r²SCAN gives Pd₂AgZn₂ in P4/mbm a field gradient Vzz (Zn) of -2.62 ×10²¹ V/m², a field gradient's asymmetry (Zn) of 0.79, a quadrupole coupling size (Zn) of 7.73 MHz and a highest NQR line (Zn) of 2.12 MHz.